Simulation summary

KNaZrCl6 [I-4, no. 82] by r2SCAN+D3(BJ)-ATM (remark: doubtful) -> direction-averaged hole mass mh (harmonic mean) 1.925 m_e
Cu2ZnSnSe4 [I-42m] by PET-OMAD-S (machine-learned potential) -> formation enthalpy -0.36 eV per atom; vs measured: Cu2ZnSnSe4 (I-4): formation enthalpy = -391.91 kJ/mol (298 K, calorimetry from elements)